Sc3ZnO (#221) by r2SCAN+rVV10 -> electronic density of states near the Fermi level (within about 0.4 eV) 0.430 states/eV per atom